Calculations on a (100) slab of Al3 As1 P2 (Imm2, No. 44) (11.8 Å film) with WC (remark: doubtful: it includes the strain energy of another functional's geometry) yield a surface energy σ of 0.92 J/m².